Computed values

HfCuF6 (P-3, #147) by HSE06 -> magnetization M 0.12 μB/atom
MnAl2Ge (Cmcm), -3% biaxial strain in the (010) plane by PBEsol -> magnetization M 0.18 μB/atom
L12 FePd3, uniaxial strain ∥ [110]: -1.6% by HISS (remark: doubtful: the cells may be in different spin or electronic states, so their differences needn't come from the stated change) -> magnetization M 1.07 μB/atom; vs experimental value: unstrained FePd3 (Cu3Au type, Pm-3m): saturation moment per atom = 1.09 μB (0 K, ordered state)
Pd2Co3In2 (C2/m) by PBEsol -> magnetization M 0.66 μB/atom
IrCoNi2Al4 (Pmmm, #47) by r2SCAN -> magnetization M 0.20 μB/atom
CoAl2SeO8 (Cmmm, #65), cell parameters taken from CoAl2TeO8 by r2SCAN -> magnetization M 0.08 μB/atom
AgCo5Al6 (Cmmm, #65) by LDA -> magnetization M 0.11 μB/atom
LaCrCl2F4 (I4/mmm, #139), AFM, alternating (101) planes by PBE0 -> magnetization M 0.00 μB/atom
Ti3PbO (Pm-3m, #221) by r2SCAN+SOC -> magnetization M 0.81 μB/atom
C2H8CoN2O4Te2 (P21/c, #14), at 8 gigapascals by HSE06 -> magnetization M 0.16 μB/atom
Fe2Te3 (R-3, #148) by PBEsol+SOC -> magnetization M 0.43 μB/atom
Ni7Mg (Fm-3m, #225), (001) plane strained biaxially by +1%, remaining dimensions unchanged by WC (remark: doubtful) -> magnetization M 0.41 μB/atom
CdNiC2O6 (R-3, #148) by BEEF-vdW -> magnetization M 0.20 μB/atom
Cr4AgCdSe8 (F-43m, #216) by PBEsol+SOC -> magnetization M 0.79 μB/atom
Ni4Te3SO4 (I4mm, #107), ferromagnetic by r2SCAN -> magnetization M 0.33 μB/atom
CoNiPt2 (Pmmm, #47), ordered Pmmm structure with 17% unlike-atom pairs by BEEF-vdW -> magnetization M 0.82 μB/atom
AuCo2Sn2 (Pmma, #51) by r2SCAN -> magnetization M 0.23 μB/atom
FePt3Cd2 (P4/mmm) by HSE06 -> magnetization M 0.68 μB/atom
CrCu4 (I4/m), on the lattice of CrIr4 by PBEsol -> magnetization M 0.72 μB/atom
Hf2VS2Se4 (P-3m1, #164), uniaxial strain ∥ [0001]: -0.8% by r2SCAN+D3(BJ) -> magnetization M 0.12 μB/atom
CuB2GeO6 (R-3, #148) by r2SCAN -> magnetization M 0.10 μB/atom
U2Rh2Ga (P4/mbm, #127) by rMS-RPBEl -> magnetization M 0.49 μB/atom
MoGeO4 (Pmmm, #47) by r2SCAN -> magnetization M 0.21 μB/atom
Pt3PdFe4 (P4mm) by LDA -> magnetization M 1.54 μB/atom